compound  case  functional  remark  result
pristine Cu(110) after an uptake of 11.2 Cl atoms nm⁻²  recoil ejection of Cu from the surface, Cu pushed directly away from the surface along its normal, 3 Cu-Cu and 3 Cu-Cl bonds holding it, 0.84 Å beneath the uppermost atom, 0.72 nm² cell at 0 K  RPBE on r2SCAN geometries  the same calculation in r2SCAN missed its lab check on differences between elements' cohesive energies  energy to remove a neutral Cu atom to infinity without relaxation 3.89 eV
pristine Al(110) after an uptake of 26.7 O atoms nm⁻²  recoil ejection of O from the surface, O recoil perpendicular to and away from the surface, outermost site, 2 O–Al surface bonds, cell area 0.90 nm², 0 K  r2SCAN+rVV10 on r2SCAN geometries  the same calculation in r2SCAN missed its lab check on differences between elements' cohesive energies  energy to remove a neutral O atom to infinity without relaxation 9.01 eV
HfO2(-111) (monoclinic), bare then modified, O ⟶ 2 F at 3.1 nm⁻²  recoil ejection of Hf from the surface, Hf pushed directly away from the surface along its normal, 4 Hf-O and 3 Hf-F bonds holding it, 1.78 Å beneath the uppermost atom, 1.31 nm² cell at 0 K  PBEsol on r2SCAN geometries  not checked against measurements  energy to remove a neutral Hf atom to infinity without relaxation 25.84 eV
Si(111), with one H on each top Si atom  recoil ejection of SiH from the surface, kick 50° from the outward normal at a random open azimuth to the group SiH as a whole, which has 3 Si-Si bonds to the surface and whose Si lies 1.50 Å below the highest atom, 1.15 nm² cell at 0 K  RPBE on r2SCAN geometries  the same calculation in r2SCAN missed its lab check on differences between elements' cohesive energies  single-point removal energy of neutral SiH with no geometry optimization 6.10 eV
α-cristobalite SiO2 (101) face, 4.9 single silanols per square nanometre, after adding 0.6 HF units per square nanometre  recoil ejection of F from the surface, F atom 1.62 Å below the topmost atom, with 1 F-Si bond to the surface, recoil along the outward surface normal, 1.63 nm² cell, 0 K  PBEsol on r2SCAN geometries  not checked against measurements  energy to remove a neutral F atom to infinity without relaxation 7.46 eV